the gas-phase dissociative ionization e⁻ + ScH(NHMe)2 → Sc(NHMe)2 + H⁺ + 2 e⁻ by PBE0-D3(BJ)//ωB97X-D3(BJ) (remark: not checked against measurements) → thermochemical threshold energy at 0 K 16.66 eV
gas-phase dissociative electron attachment e⁻ + BCl(NMe2) → BCl + NMe2⁻ by PBE0-D3(BJ)//ωB97X-D3(BJ) (remark: not checked against measurements) → thermochemical threshold energy at 0 K 3.49 eV